Simulation summary

Compound	Method	Remark	Hopping diffusion barrier E$_{hop}$ along the lowest-barrier direction [eV]
isolated Mo adatom on a pseudomorphic Nb monolayer on W(110)	r2SCAN+rVV10	not checked against measurements; the added element's arrangement is assumed	0.310
isolated Co adatom on H-terminated Si(100)-(2×1) (one H per dimer atom)	r2SCAN+rVV10	this method missed its lab check on barriers; a lower route may have been missed; it lies within the top layers, so is no ordinary adatom	1.735
single Mo adatom on Cu(111) with 0.25 ML Pd substituted into the top layer	RPBE	not checked against measurements; the added element's arrangement is assumed	0.078
single Rh adatom on Rh(111) under 1.5% biaxial tensile strain	DFT (PBEsol)	not checked against measurements; functionals disagree on its spin	0.196
isolated Pd adatom on graphene	rev-vdW-DF2	the same calculation in r2SCAN+rVV10 missed its lab check on barriers	0.036
one Ta atom adsorbed on bare β-Mo$_2$N-type tetragonal W$_2$N(001)	RPBE	the same calculation in r2SCAN+rVV10 missed its lab check on barriers; the adatom is metastable, as it's lower once it enters or rearranges the surface; it may sink or react before it hops; the surface is metastable, as it has a lower form	1.134
a single Mn adatom on bare β-Si3N4(0001)	DFT (PBEsol)	the same calculation in r2SCAN+rVV10 missed its lab check on barriers; the surface is metastable, as it has a lower form	1.625
a single H adatom on bare θ-TaN(0001), ending in Ta	RPBE	the same calculation in r2SCAN+rVV10 missed its lab check on barriers	0.339